First-principles data

## VW4Si3 (I4/mcm), (101) surface, 8.6 Å film
DFT-PBEsol results
density of states within about 0.2 eV of the Fermi level: 0.747 states/eV per atom